Computed values

formula & space group & method & result \\
\hline
Hf$_4$MgRu$_5$ & P4/mmm & DFT (r2SCAN) & bare Drude plasma energy 4.84 eV; lowest plasmon energy ħω_pl 12.92 eV; solar energy absorption of an opaque layer 48 %; visible transmittance T$_{vis}$ at a film thickness of 10 nm 26 %; width of the hyperbolic frequency range 0.00 eV; average interband dielectric loss factor ε″ over the 800–2500 nm band 15 \\
AmH$_6$N$_3$Rb & C2/c & DFT (r2SCAN) & magnetic moment 0.00 Bohr magnetons per atom \\
P$_2$Se$_6$SmTl & P2$_1$ & r²SCAN+rVV10 & mean energy of the filled selenium 4p states measured from the valence band edge -2.51 eV \\
C$_2$InO$_6$Rb & R$\bar{3}$ & DFT (r2SCAN) & minimum carbon–oxygen bond distance d$_{min}$ 1.29 Å; minimum indium–oxygen bond distance d$_{min}$ 2.16 Å; minimum rubidium–oxygen bond distance d$_{min}$ 2.87 Å \\
OTi$_3$Zn$_2$ & P4$_1$32 & DFT (r2SCAN) & compression modulus 150 GPa \\
C$_5$H$_5$CoN$_5$O$_3$ & P$\bar{1}$ & r²SCAN+rVV10 & average cobalt spin moment with its induced spin polarisation included 3 μ_B \\
Co$_3$Ni & Pmm2 & DFT (r2SCAN) & g(E$_F$) 0.79 per eV per atom \\
AsAuGe & C2 & DFT (r2SCAN) & energy above the hull (EAH) 36 meV per atom; cohesive energy of the solid 3.49 eV/atom; ρ$_{calc}$ 8.76 g/cm^3; DFT+SOC formation energy -0.108 eV/atom \\